Simulation summary

Calculations on the band of the antisymmetric Si-Cl stretch of Cl bonded to Si (one mode per cell) at the reacting site after the step SiH2Cl2(g) → SiHCl2* + H* (at the two atoms of one dimer (bare Si and bare C)) on clean Si(001)-(2×1) surface (simulation cell of 2.4 nm²) with rev-vdW-DF2 (remark: not checked against measurements; the product may have lower forms) yield a per-cell infrared absorption intensity for light polarized normal to the surface of 0.0 km/mol.

With r²SCAN+rVV10, we obtain for the band of the Si-O stretch of OH bonded to Si (mixed with the motion of the slab's own bonds; the lower in wavenumber of 2 such; one mode per cell) at the reacting site after the step O-H* + SiPh(OMe)3 → O-SiPh(OMe)2* + MeOH on α-cristobalite SiO2(101) with 4.9 single silanols per nm² (1.6 nm² cell) (remark: not checked against measurements; the product may have lower forms) a per-cell infrared absorption intensity for light polarized normal to the surface of 110 km/mol.